Computed values

cubic Pd<sub>2</sub>ZnIn (space group Fm-3m, cubic), (110) facet, film 6.7 angstroms in thickness
functional: HSE06
remark: doubtful: it includes the strain energy of another functional's geometry
surface energy: 1.02 J/m2

tetragonal TiTa<sub>2</sub>Si<sub>2</sub> (space group P4/mbm, tetragonal), (100) facet, film 13.2 angstroms in thickness
functional: BEEF-vdW
remark: doubtful: it includes the strain energy of another functional's geometry
surface energy: 2.93 J/m2

tetragonal MoIr<sub>3</sub>Al<sub>2</sub> (space group P4/mmm, tetragonal), (110) facet, film 4.1 angstroms in thickness
functional: r²SCAN
surface energy: 2.69 J/m2

Ba2InO3Cl (space group P4/nmm), (100) surface, 10.5 Å film
functional: PBEsol
surface energy: 0.72 J/m2

TiTaNbRh (space group F-43m), (110) surface, 4.5 Å film
functional: GAM
remark: doubtful: it includes the strain energy of another functional's geometry
surface energy: 2.51 J/m2

orthorhombic La<sub>2</sub>PtAs (space group Cmcm, orthorhombic), (010) facet, film 11.8 angstroms in thickness
functional: SevenNet-l3i5 (machine-learned potential)
surface energy: 0.49 J/m2

monoclinic Ta<sub>4</sub>Mo<sub>3</sub> (space group C2/m, monoclinic), (100) facet, film 5.1 angstroms in thickness
functional: SevenNet-l3i5 (machine-learned potential)
surface energy: 2.26 J/m2

tetragonal YbNi<sub>4</sub>As<sub>2</sub> (space group P4<sub>2</sub>/mnm, tetragonal), (001) facet, film 5.5 angstroms in thickness
functional: r²SCAN
surface energy: 1.64 J/m2

hexagonal ordered Zr<sub>0.5</sub>Ti<sub>0.5</sub>As (space group P6<sub>3</sub>mc, hexagonal), (11-20) facet, film 9.2 angstroms in thickness
functional: PBEsol
surface energy: 1.64 J/m2

orthorhombic TiV<sub>2</sub>C<sub>2</sub> (space group Immm, orthorhombic), (010) facet, film 4.0 angstroms in thickness
functional: MACE-MPA-0 (machine-learned potential)
surface energy: 2.64 J/m2

rhombohedral ordered Ga<sub>0.6</sub>Al<sub>0.4</sub>P<sub>0.8</sub>Sb<sub>0.2</sub> (space group R3m, rhombohedral), (11-20) facet, film 3.9 angstroms in thickness
functional: LDA
remark: doubtful: it includes the strain energy of another functional's geometry
surface energy: 0.70 J/m2

tetragonal Ge<sub>2</sub>C (space group I-4m2, tetragonal), (100) facet, film 7.0 angstroms in thickness
functional: optPBE-vdW
remark: doubtful: it includes the strain energy of another functional's geometry
surface energy: 1.21 J/m2

YGa3Al2 (space group P-3m1), (10-10) surface, 11.7 Å film
functional: PBEsol
surface energy: 1.17 J/m2

orthorhombic TaMoSi (space group Ima2, orthorhombic), (010) facet, film 6.0 angstroms in thickness
functional: vdW-DF-cx
remark: doubtful: it includes the strain energy of another functional's geometry
surface energy: 3.34 J/m2

tetragonal MoGaO<sub>4</sub> (space group I4<sub>1</sub>md, tetragonal), (110) facet, film 4.6 angstroms in thickness
functional: PBEsol
surface energy: 0.88 J/m2

tetragonal Cs<sub>4</sub>RuO<sub>4</sub> (space group I4/m, tetragonal), (100) facet, film 12.8 angstroms in thickness
functional: r²SCAN+D3(BJ)
remark: not the ground state; doubtful: it includes the strain energy of another functional's geometry
surface energy: 0.48 J/m2

Ti2Al (space group P-62m), (10-10) surface, 4.3 Å film
functional: r²SCAN+D3(BJ)-ATM
surface energy: 2.03 J/m2

AlB2-type MgB2 (space group P6/mmm), (10-11) surface, 8.5 Å film
functional: rMS-RPBEl
remark: doubtful: it includes the strain energy of another functional's geometry
surface energy: 1.80 J/m2

tetragonal SrPdAuSn<sub>2</sub> (space group P4/nmm, tetragonal), (100) facet, film 9.3 angstroms in thickness
functional: r²SCAN
surface energy: 0.77 J/m2

rhombohedral SnZrBr<sub>6</sub> (space group R-3, rhombohedral), (11-20) facet, film 17.1 angstroms in thickness
functional: LDA
remark: doubtful: it includes the strain energy of another functional's geometry
surface energy: 0.28 J/m2

orthorhombic ordered Cd<sub>0.2</sub>Zn<sub>0.8</sub>S<sub>0.4</sub>Se<sub>0.6</sub> (space group Imm2, orthorhombic), (100) facet, film 5.9 angstroms in thickness
functional: PBEsol
surface energy: 0.45 J/m2

HfZrBi (space group I4mm), (110) surface, 10.6 Å film
functional: HISS
remark: doubtful: it includes the strain energy of another functional's geometry
surface energy: 1.42 J/m2

hexagonal Hf<sub>4</sub>C<sub>2</sub>AsSe (space group P-6m2, hexagonal), (11-20) facet, film 5.1 angstroms in thickness
functional: rev-vdW-DF2
remark: doubtful: it includes the strain energy of another functional's geometry
surface energy: 2.44 J/m2

monoclinic RbCrI<sub>3</sub> (space group C2/m, monoclinic), (100) facet, film 13.6 angstroms in thickness
functional: PET-OMat-S (machine-learned potential)
surface energy: 0.05 J/m2